First-principles data

hexagonal Hf₅Ge₃B [P6₃/mcm, #193]; DFT-r2SCAN; density of states at the Fermi level with spin-orbit coupling: 0.52 per eV per atom
orthorhombic La₂IrSn [Cmcm, #63]; DFT-r2SCAN; density of states at the Fermi level with spin-orbit coupling: 0.50 per eV per atom
hexagonal TiFe₆Sn₆ [P6/mmm, #191]; DFT-r2SCAN; density of states at the Fermi level with spin-orbit coupling: 0.20 per eV per atom
hexagonal CePt₂Sn [P6₃/mmc, #194]; DFT-r2SCAN; density of states at the Fermi level with spin-orbit coupling: 1.11 per eV per atom